Calculated properties

## OH-terminated bixbyite In2O3(111) with a bridging OH density of 3.4 nm⁻², N atom (in C6H18N3Sn; bonded to 2 C and Sn, and to In of the surface; one of 2 alike) of the adsorbed product of the step O-H* + Sn(NMe2)4 → O-Sn(NMe2)3* + HNMe2, coverage 0.56 per nm²
r2SCAN+rVV10 results
remark: the product may have lower forms
shortest bond length N-C: 1.47 Å
longest bond length N-C: 1.48 Å
bond length N-Sn: 2.10 Å
bond length N-In (to the surface): 2.40 Å
height above the adsorbate-free surface's top heavy atom: 1.3 Å

## YF3(010), reaction Y* + 3 F* + 2 Si(CH3)3(OCH3)(g) → Y vacancy + YF(OCH3)2(g) + 2 SiF(CH3)3(g) at a top Y atom (originally bonded to 8 F), 1.66 nm² cell
ωB97M-V//r2SCAN+rVV10 results
remark: r2SCAN+rVV10 missed its lab check on which materials etch
overall reaction energy per atom removed: 6.75 eV

## saddle point for the gas-phase MoBr4 + SiH2Cl2 → MoHBr3 + SiHBrCl2 ligand-exchange reaction, triplet path
ωB97X-D3(BJ) results
Mo-Br distance (breaking bond): 2.45 Å
Mo-Br Mayer bond order (breaking bond): 0.81
Si-H distance (breaking bond): 1.61 Å
Si-H Mayer bond order (breaking bond): 0.49
Mo-H distance (forming bond): 1.81 Å
Mo-H Mayer bond order (forming bond): 0.40

## clean AlSb (110) facet, reaction Al(CH3)3(g) → Al(CH3)2* + CH3* (dissociative adsorption; Al(CH3)2 goes to the Sb atom and CH3 to the Al atom) at two bonded surface atoms (bare Al and bare Sb), 1.61 nm² cell
r2SCAN+rVV10 results
length of the new Al-Sb bond in the product: 2.65 Å
length of the new C-Al bond in the product: 1.96 Å

## intact Si–Si bond close to the Si4O5N2/Si(001) interface, 1.0 Å into the Si from interface 1, at a site bonded to 1 O + 3 Si
HSE06 results
remark: one site in one model
shortest distance across the site, Si-Si (charge state 0): 2.51 Å

## Mo (Im-3m), Ru-N pair (Ru on Mo's site and interstitial N), 108-site supercell
PBEsol on rescaled r2SCAN geometries results
remark: not checked against measurements; the interaction reaches far, so further shells and periodic images may matter
binding energy (of the most stable configuration found, positive if they attract): 0.244 eV

## amorphous gallium-zinc oxide (1:2 Ga:Zn), Ga atom (bonded to 4 O; 2.46 Å from the defect) at interstitial H (charge -1; as a hydroxyl; nearest metals Ga at 2.5 Å, Zn at 2.6 Å, Zn at 2.7 Å, Zn at 2.8 Å and Ga at 2.8 Å)
LAK on r2SCAN geometries results
remark: such values missed their lab check; a learned potential made the glass; metals trap two of the electrons, and in HSE06 such forms are almost never as stable as charge +1
quadrupole coupling C_Q of ⁷¹Ga: 19.5 MHz

## wurtzite AlN (P63mc), W on Al's site, charge -1, spin 2, about Cs symmetry, nucleus: W with 4 N at 2.03 to 2.17 Å, part of the defect and with the most spin
DD-PBE0 on HSE06 geometries results
remark: transition-metal guests' couplings missed their lab check; sensitive to the k-mesh; the orbital term is left out, and may be large; the isotropic part lacks core polarization
axial ¹⁸³W hyperfine coupling b (A∥ = a + 2b): -10.8 MHz

## wurtzite AlN co-doped with Mg (8.33% of cation sites) and Hf (8.33% of cation sites), (0001) film at -1% biaxial strain, one quasi-random Al40Mg4Hf4N48 cell, uniform polarization reversal through the layered hexagonal structure
LDA results
remark: not checked against measurements
switching barrier: 368.0 meV per formula unit
energy of the reversed state relative to the start, with the dopants left in place: 5.3 meV per formula unit
spontaneous polarization (half the charge switched along c): 130.8 μC/cm²

## aqueous cleavage of the Si-O bond of SiF-O at a bridgehead of the cage Si(OSiH2O)3SiH (a cluster model of SiO2) by HF, 3 further explicit waters, etchant at 1 mol/L, associative path
LC-ωPBE-D3(BJ)/SMD//B3LYP-D4 results
remark: this method missed its lab check; in ωB97M-V/SMD it lies below a neighboring minimum, so is no barrier from that side
Gibbs energy of the second transition state relative to the separated reactants (H transfer, 25 °C): 38.1 kJ/mol

## amorphous In-Zn oxide (In:Zn = 1:3), O atom (bonded to 1 In and 3 Zn; 3.32 Å from the defect) at interstitial H (charge +1; as a hydroxyl; nearest metals Zn at 2.3 Å, Zn at 2.4 Å, In at 2.7 Å, Zn at 2.9 Å and Zn at 3.2 Å)
HSE06 on r2SCAN geometries results
remark: such values missed their lab check; a learned potential made the glass; includes a lasting rearrangement of the glass
quadrupole coupling C_Q of ¹⁷O: -2.58 MHz

## cubic diamond (C), point defect Na_C, net spin 0 μB at charge +1 and 1 μB at charge 0, in a metastable form at charge 0
r2SCAN results
remark: the spin is unsure; may be a broken-symmetry spin state; such barriers missed their lab check, and real ones can be far lower
Marcus capture barrier (hole capture at charge 0): 2.24 eV

## α-cristobalite SiO2(101) with 4.9 single silanols per nm², Fe atom (in C5H5FeO3; bonded to 3 C, and to 2 O of the surface) of the adsorbed product of the step O-Fe(C5H5)* + O3 → O-Fe(C5H5O3)* (earlier: FeCp2 binds at O-H and loses Cp as CpH), coverage 0.61 per nm²
r2SCAN on r2SCAN+rVV10 geometries results
remark: the product may have lower forms
Bader charge of Fe (ground state): 1.06 e
local spin moment of Fe (ground state): 2.11 μB

## SiF3-NHSiH3 + HF reaction in water (Si–N bond breaking, silicon nitride cluster model), no further explicit waters, etchant at 1 mol/L, associative path
ωB97M-V/SMD//B3LYP-D4 results
remark: this method missed its lab check
electronic energy of the reactant complex relative to the separated reactants: -12.9 kJ/mol
electronic energy of the first transition state relative to the separated reactants (Si-F forms and H transfer): 46.2 kJ/mol
electronic energy of the intermediate relative to the separated reactants (adduct): -101.0 kJ/mol
electronic energy of the product complex relative to the separated reactants: -46.7 kJ/mol

## amorphous In-Ga oxide (In:Ga = 3:1), In atom (bonded to 5 O at 2.10 to 2.24 Å), defect-free, quenched sample 7
LAK on r2SCAN geometries results
remark: such values missed their lab check, which had only other elements; a learned potential made the glass; the sign means little, as η is near 1
quadrupole coupling C_Q of ¹¹⁵In: -235 MHz

## low-density amorphous structure of InGaZnO4 at 5.24 grams per cubic centimetre, O atom (bonded to 2 In and 1 Zn; 2.08 Å from the defect) at an O vacancy with one H 3.7 Å away (charge -1; as H on metal; the missing O was bonded to 1 In and 2 Zn; the metals nearest to the vacant site are In at 1.7 Å, Zn at 1.8 Å, Zn at 1.9 Å, Zn at 2.5 Å and Zn at 3.2 Å)
LAK on r2SCAN geometries results
remark: such values missed their lab check; a learned potential made the glass; metals trap two of the electrons, and in HSE06 such forms are almost never as stable as charge +1
quadrupole coupling C_Q of ¹⁷O: 2.77 MHz

## the aqueous oxidation of the Ge-Ge bond of GeH(OH)2-GeH3 (a cluster model of germanium) by H2O2 with F⁻, 3 further explicit waters, etchant at 1 mol/L, its parts already together, multistep oxidation
ωB97M-V/SMD//B3LYP-D4 results
remark: this method missed its lab check
electronic energy of the reactant complex relative to the separated reactants: -48.0 kJ/mol
electronic energy of the first transition state relative to the separated reactants (Ge-O forms and 2 H transfers): 14.3 kJ/mol
electronic energy of the intermediate relative to the separated reactants (adduct): 5.4 kJ/mol
electronic energy of the second transition state relative to the separated reactants (Ge-O forms, Ge-Ge breaks, O-O breaks and H transfer): 75.9 kJ/mol
electronic energy of the product complex relative to the separated reactants: -429.1 kJ/mol

## Mo3Si (Pm-3n), B_i diffusion, under 1 bar each of B2H6 and H2, as if the solution stayed dilute and no compound formed
RPBE + harmonic transition-state theory on rescaled r2SCAN geometries and vibrations results
remark: not checked against measurements
log10 of the permeability in atoms/(m s) (100 °C): -18.7
log10 of the permeability in atoms/(m s) (400 °C): 2.1
log10 of the permeability in atoms/(m s) (800 °C): 11.8

## pristine NiAl(110), ordered monolayer of the thiol C10H5F17S (R-SH → RS* + ½ H2, R = 1H,1H,2H,2H-perfluorodecyl), 2.47 molecules per nm², 2 per cell
BEEF-vdW on rev-vdW-DF2 geometries results
remark: this kind of calculation missed its lab check; such changes were mostly too negative
change in work function on coating: 0.15 eV

## amorphous HfO2 with 6.7 OH per nm², band of the O-H stretch of weakly hydrogen-bonded OH bonded to two Hf (the higher in wavenumber of 2 such; 2 modes per cell) at the reacting site after the step O-H* + HfCl4 → O-HfCl3* + HCl, 1.2 nm² cell
r2SCAN+rVV10 results
remark: one small patch, and a learned potential made the glass; the product may have lower forms
mean length of the stretching bonds: 0.965 Å
Cartesian force constant between the bond's two atoms (along the bond): 47.7 eV/Å²
hydrogen-bond length from H to Cl or O: 2.57 Å

## the reaction O3* → O2* + O* on Ir(111) precovered with 2.9 PF3 per nm², 1.03 nm² cell
harmonic transition-state theory on RPBE//rev-vdW-DF2 results
remark: no saddle, as the path falls straight to the products
log10 of the backward rate constant in s⁻¹ (300 °C, per site at unit coverages): -4.1
log10 of the reaction probability per collision from the gas (300 °C, if the layer doesn't block it): 0.0

## Ta2Si (I4/mcm), free-standing wire, 0.98 nm across and running along [001],, 24 atoms per repeat, as Ta16Si8
r2SCAN results
remark: partly reconstructed from the ideal cut; magnetic here, unlike the bulk, perhaps spuriously
mean change in bond length on relaxing from the ideal cut: -0.9 %
largest distance between nuclei across the wire: 8.6 Å

## 3C-SiC (F-43m), H_i-V_C associate, 3C polytype, charge +1, Cs but nearly C2v symmetry, atom: the defect's H, with 2 Si as neighbours
r2SCAN results
on-site force constant (stiffest axis, with all other atoms held): 8.05 eV/Å²
on-site force constant (middle axis, with all other atoms held): 3.31 eV/Å²
on-site force constant (softest axis, with all other atoms held): 2.93 eV/Å²
harmonic zero-point energy with H less that with D: 59 meV

## the aqueous cleavage of the Si-C bond of SiF3-CH2F (a cluster model of a low-k film, as made or after a plasma) by HF2⁻, 3 further explicit waters, etchant at 1 mol/L, associative path
LC-ωPBE-D3(BJ)/SMD//B3LYP-D4 results
remark: this method missed its lab check
Gibbs energy of the first intermediate relative to the separated reactants (adduct, 25 °C): -22.4 kJ/mol
Gibbs energy of the second transition state relative to the separated reactants (Si-F forms and H transfer, 25 °C): 6.5 kJ/mol
Gibbs energy of the second intermediate relative to the separated reactants (adduct, 25 °C): -6.7 kJ/mol
Gibbs energy of the third transition state relative to the separated reactants (Si-C breaks and 2 H transfers, 25 °C): 79.2 kJ/mol
Gibbs energy of the product complex relative to the separated reactants (25 °C): -148.4 kJ/mol

## the gas-phase ligand exchange RuH2F3 + AlH3 → RuH3F2 + AlH2F
CCSD(T)//ωB97X-D3(BJ) results
remark: not checked against measurements; a species has a lower, rearranged form; a species is a high-lying doublet, not what would really form
reaction enthalpy at 298 K: -328.0 kJ/mol

## an In vacancy near the interface of Al2O3 on As-terminated In0.5Ga0.5As(001), 8.4 Å into the In0.5Ga0.5As from interface 2, the lower As-terminated (001) face of In0.5Ga0.5As against Al2O3, at a site bonded to 4 As
TASK results
remark: one site in one model; the defect moves or rebonds away from this site; not converged with the cell's size; the same calculation in HSE06 missed its lab check
transition level above valence band of In0.5Ga0.5As (+1/-2): 0.22 eV

## the reaction Hf(CH3O)(MeCp)2(CH2)* → Hf(CH3O)(MeCp)2* + CH2* on Si-terminated HfSi(210) (axes b < c < a)
harmonic transition-state theory on RPBE//rev-vdW-DF2 results
log10 of the forward rate constant in s⁻¹ (200 °C): 2.0
log10 of the forward rate constant in s⁻¹ (300 °C): 4.0
log10 of the forward rate constant in s⁻¹ (400 °C): 5.4
log10 of the backward rate constant in s⁻¹ (300 °C, per site at unit coverages): 2.9

## Rh (Fm-3m), random distribution of Mg on the Rh sublattice, 2.9 per 100 lattice sites
r2SCAN on PBEsol geometries results
density of states at the Fermi level: 1.1 states/(eV atom)

## I-doped β-Ga2O3 (C2/m, 5.56% of O sites substituted, 3.2×10²¹ cm⁻³), periodic array of neutral dopants, site beside 3 Ga (1 of them tetrahedral), at the undoped r2SCAN lattice, no spin-orbit coupling
r2SCAN results
remark: not checked against measurements
Fermi level above the conduction band edge (undoped host with as many electrons in jellium): 1.909 eV

## β-Ga2O3 (C2/m), point defect Hg_Ga, charge 0, spin 1/2, on the Ga site with 6 O at a mean 2.00 Å, about C1 symmetry, nucleus: Hg with 6 O at 2.10 to 2.40 Å, part of the defect and with the most spin
DD-PBE0 on HSE06 geometries results
remark: the isotropic part lacks core polarization
isotropic ¹⁹⁹Hg hyperfine coupling a: -2022 MHz
axial ¹⁹⁹Hg hyperfine coupling b (A∥ = a + 2b): -157 MHz

## O/1H-WSe2 (one O atom, free-standing monolayer, one top-side V_Se), at the transition state for passing through
HSE06-D3(BJ) on r2SCAN+rVV10 geometries results
remark: the highest hop lies on one face, not in the crossing
theoretical gap between the filled and empty levels at Γ (in a periodic sheet of 80 atoms): 1.49 eV

## normal spinel MgAl2O4, point defect Pd_i
HSE06 results
remark: a further charge may be stable; a lower state may be missing; the guest may have taken a host atom's site; this method missed its lab check
highest stable charge: 4 e